Simulation summary

[TASK] ZrPtGa in P-62m (remark: not checked against measurements; the lattice has imaginary phonons at 295 K in one or more functionals): ρ₀λ product along a (constant mean free path approximation) = 477 ×10⁻¹⁶ Ω m², resistivity–mean free path product for transport along c, constant-λ approximation = 9.65 ×10⁻¹⁶ Ω m², direction-averaged ρ₀λ product (constant mean free path approximation) = 27.8 ×10⁻¹⁶ Ω m²
[HSE06 on r2SCAN+rVV10 geometries] layered hexagonal (held flat) AlN with Mg on 16.7% of the cation sites and Zr on 16.7% of the cation sites, clamped to the wurtzite phase's (0001) plane at 0% biaxial strain, one quasi-random Al32Mg8Zr8N48 cell (remark: not checked against measurements): E_VBM − E_VBM(wurtzite film), aligned at the anions = 0.84 eV, conduction band minimum relative to that of the wurtzite film, aligned at the anions = -0.66 eV
[HSE06 on r2SCAN+rVV10 geometries] ferroelectric orthorhombic (Pca2_1) ZrO2 with 3.12% uncompensated oxygen vacancies (per O site), film normal (001), +2% biaxial strain, Zr32O62 supercell, collective polarization reversal through Pbcm (No. 57), oxygen crossing the cation planes: theoretical bandgap (at the transition state) = 2.24 eV
[LAK ΔSCF on r2SCAN geometries] amorphous In-Ga oxide (In:Ga = 1:5), In atom (with a share of the trapped electrons; neighbours O at 2.17, 2.21, 2.24, 2.32 and 2.33 Å; nearest metal Ga at 2.66 Å; 1.94 Å from the defect) at an O vacancy holding one H (charge -1; as H on metal; the missing O was bonded to 1 In and 2 Ga; nearest metals Ga at 1.7 Å, In at 1.9 Å, Ga at 2.1 Å, Ga at 3.1 Å and Ga at 3.6 Å) (remark: not checked against measurements; a learned potential made the glass; metals trap two of the electrons, and in HSE06 such forms are almost never as stable as charge +1; without the cell's charged background, about 0.2 eV higher per unit of positive charge): In 3d core-level binding energy shift relative to the In average in the defect-free film = -0.39 eV
[harmonic transition-state theory on optB88-vdW//rev-vdW-DF2] CH3CH2I* → CH3CHI* + H* step on the (0001) facet of Ru precovered with 1.3 hfac per nm², 1.59 nm² cell, hfac: hexafluoroacetylacetonate (remark: the same calculation in rev-vdW-DF2 missed its lab check on clean surfaces' barriers; any barrier to entering the layer is left out; only an estimate, as no saddle converged; further bonds break past the saddle): log10 γ (reaction probability per gas-phase collision with the surface, no blocking by the layer, 300 °C) = 0.0
[DFT-HSE06] zinc blende InP, Hg substituting for In, global-minimum configuration found for each charge state: change in charged-state formation energy at EF = VBM, q = -1, hydrostatic ΔV/V = -1.5% = -6 meV, change in charged-state formation energy at EF = VBM, q = -1, hydrostatic ΔV/V = +1.5% = 4 meV, E_form(ε_biax = -2%) − E_form(ε_biax = 0), (001) plane, q = -1, EF = EV = -85 meV, E_form(ε_biax = +2%) − E_form(ε_biax = 0), (001) plane, q = -1, EF = EV = -125 meV, formation energy change ΔE_form at the VBM for defect charge -1 (uniaxial stress ∥ [110], -1% strain) = -53 meV, formation energy change ΔE_form at the VBM for defect charge -1 (uniaxial stress ∥ [110], +1% strain) = -31 meV
[PBEsol at r2SCAN's lattice] HfZrO4 in Pc, C on O's site next to N on O's site, polar orthorhombic phase, Hf and Zr in alternate (001) planes, charge -1, at a 4-fold site of O and a 3-fold site of O, C1 symmetry: nitrogen–carbon bond distance in the defect center = 1.490 Å
[DFT-HSE06] hexagonal La2O3 in P-3m1, Al on La's site next to Ge on La's site, charge 0, spin 1/2, about C1 symmetry, nucleus: O with 5 La at 2.43 to 2.80 Å, 3.11 Å from the atom with the most spin, mean of 2 alike (remark: this charge is never the stable one): isotropic part of the ¹⁷O hyperfine tensor = -12.2 MHz, ¹⁷O dipolar hyperfine coupling T (A∥ = a_iso + 2T) = -4.78 MHz, nuclear quadrupole coupling constant of ¹⁷O = 1.10 MHz, asymmetry parameter η = 0.32, Voronoi atomic spin population ρ = 0.036 electrons, s-projected spin magnetization within the atom's PAW sphere = 0.002 electrons
[DFT-r2SCAN] Si-terminated NiSi2(111)/Ta-terminated TaN(0001) (WC type) coincidence interface with Cl on the Ni site, area per solute 0.88 nm², supercell with 7:12 surface cells, rotation angle 10.9°, in-plane strains in TaN of -1% and -1% (remark: this method missed its lab check; an idealized interface, with no sites tried inside the TaN; the host has moments that may be an artifact; the conductor would break within itself first): ΔW_sep per solute atom (Rice-Wang), solute on the NiSi2 fracture surface, negative for embrittlement = -2.95 eV, segregation-induced change in W_sep per unit area (solute staying on the NiSi2 fracture surface) = -0.54 J/m2
[r2SCAN+rVV10] antipolar orthorhombic (Pbca) HfO2 with Gd on 12.5% of the cation sites and compensating vacancies on 3.12% of the O sites, clamped to the polar phase's (111) plane at -2% biaxial strain, in its own lowest orientation, one quasi-random Hf28Gd4O62 cell: average Bader charge of Gd = 2.21 e, average Bader charge of Hf = 2.72 e, average Bader charge of O = -1.37 e
[DFT-HSE06] MgAl2O4 spinel in Fd-3m, interstitial Ta, with the pure elements as reservoirs (remark: a lower state may be missing; an unsure finite-size correction; a hybrid suits this metal reservoir poorly; not checked against measurements): formation energy E_f of the defect with charge +5 for a Fermi level at the top of the valence band = -10.74 eV
[r2SCAN+rVV10//rev-vdW-DF2] reaction SiH3N(CH3)2* → SiH2N(CH3)2* + H* on Si-terminated Mo3Si(110) precovered with 3.7 N(CH3)2 per nm², surface cell area 1.35 nm² (remark: the same calculation in rev-vdW-DF2 missed its lab check on clean surfaces' barriers; the layer rearranges into a higher form than its reference, and a lower one may exist; the search may have missed a lower arrangement of the layer): energy barrier for the surface reaction from the adsorbed initial state = 0.23 eV, coverage-induced shift of the transition-state energy from its clean-surface value, both relative to the gas phase = 0.99 eV